Within r²SCAN molecular dynamics, the recoil ejection of TiO3 from the surface of initially bare TiN(100), then modified (N replaced by 2 O: 2.8 per nm²) (kick along the outward normal to the group TiO3 as a whole with ligands that it shared with its neighbours, which has 3 Ti-N and 8 O-Ti bonds to the surface and whose Ti lies 1.64 Å below the highest atom, 0.71 nm² cell at 0 K, one trajectory after a recoil of 19.26 eV) is found to have a change in TiO3 height from 0 to 98.7 fs of 3.52 Å, a change in TiO3 height from 0 to 127.68 fs of 4.02 Å and a change in TiO3 height from 0 to 161.36 fs of 4.52 Å.